Simulation summary

## amorphous In-Zn-O with In:Zn = 5:1, In atom (bonded to 5 O; to 6 O without the defect; 2.27 Å from the defect) at an O vacancy (charge +2; the missing O was bonded to 3 In; nearest metals In at 2.3 Å, In at 2.5 Å, In at 3.0 Å, In at 3.6 Å and In at 3.7 Å)
LAK on r²SCAN geometries results
remark: such values missed their lab check, which had only other elements; a learned potential made the glass; includes a lasting rearrangement of the glass
¹¹⁵In quadrupole coupling C_Q (eQV_zz/h): 281 MHz

## amorphous In-Ga-O with In:Ga = 1:5, O atom (bonded to 2 In and 1 Ga at 1.82 to 2.35 Å), defect-free, quenched sample 8
r2SCAN meta-GGA results
remark: such values missed their lab check; a learned potential made the glass
¹⁷O quadrupolar coupling constant C_Q: 4.32 MHz
η (EFG): 0.52

## tetragonal SrTiO3, Ag_Ti defect, charge -1, spin 1, about C1 symmetry, nucleus: Ti with 6 O at 1.88 to 2.04 Å, 3.94 Å from the atom with the most spin
HSE06 hybrid DFT results
remark: hardly checked against measurements for such a metal; some of the distortion may be the host's own
⁴⁷Ti isotropic hyperfine coupling constant: -5.22 MHz
⁴⁷Ti anisotropic hyperfine coupling b (A∥ = a + 2b): -1.14 MHz

## oxygen vacancy near the a-Al2O3/a-SiO2 interface, 5.2 Å into the amorphous Al2O3 from interface 1, total charge 0, reaction: among the atoms of the O vacancy + H2, a step that breaks Al-O, Al-H, Al-H, Al-O, Al-H and Al-O and forms Al-O, Al-O, Al-O and Al-H
r²SCAN+rVV10 results
remark: one path at one site in one model; a more direct path may be much lower; the climb out of an intermediate well exceeds this barrier; more than one step, with one saddle converged; the products have a lower arrangement; the end differs between HSE06 and r2SCAN; not checked against measurements
reverse energy barrier: 0.34 eV

## amorphous In-Ga-Zn oxide (In:Ga:Zn = 5:1:6), O atom (bonded to 1 In, 1 Ga and 1 Zn; 1.81 Å from the defect) at interstitial H (charge -1; as a hydroxyl; nearest metals Zn at 2.6 Å, In at 2.7 Å, Ga at 2.8 Å, Zn at 2.8 Å and In at 2.8 Å)
r2SCAN meta-GGA results
remark: such values missed their lab check; a learned potential made the glass; it may ionize in a larger cell; metals trap two of the electrons, and in HSE06 such forms are almost never as stable as charge +1
¹⁷O quadrupolar coupling constant C_Q: 3.83 MHz
η (EFG): 0.48

## atomic I adsorbed on Ni/Si-terminated NiSi(111) precovered with 1.3 iPr-amd per nm², 1.54 nm² cell, iPr-amd: N,N'-diisopropylacetamidinate
rev-vdW-DF2 results
remark: the layer rearranges into a higher form than its reference, and a lower one may exist
shortest I-Si distance (adsorbate I, surface Si): 2.58 Å

## OH-terminated α-cristobalite SiO2(101) with 4.9 single Si-OH groups per nm², band of the Si-O stretch of OH bonded to Si (mixed with the motion of the slab's own bonds; 2 modes per cell) at the reacting site after the step O-H* + Si(nPr)Cl3 → O-SiCl3* + C3H8, 1.6 nm² cell
r²SCAN+rVV10 results
remark: such values missed their lab check in r2SCAN+rVV10; the product may have lower forms
intensity-weighted centroid of the harmonic frequencies: 971 1/cm
harmonic frequency ω of the deuterated analog (D for H): 945 1/cm

## SiO2 on the (0001) and (000-1) surfaces of 4H-SiC, added As atom (bonded to 3 O at 1.75 to 1.83 Å; 4.7 Å into the amorphous SiO2 from the interface at the Si face (0001) of 4H-SiC) at a Si dangling bond (backed by three O) with As in place of the Si (charge 0; 4.7 Å into the amorphous SiO2 from the interface at the Si face (0001) of 4H-SiC) in a stack
r²SCAN ΔSCF on HSE06 geometries results
remark: atoms' shifts narrowly missed their lab check; one small model of the interface
difference of the As 3d binding energy from that of gaseous AsH3 (the solid's counted from the valence band maximum of 4H-SiC, and the gas's from the vacuum level): -5.56 eV